First-principles data

[PBEsol+DMFT] Pd3Bi2MnO8 (P-1), Cd substituting for Bi, 1 in 4: largest lasting moment of a d shell in the paramagnet = 2.954 μB, largest instantaneous moment of a d shell = 3.138 μB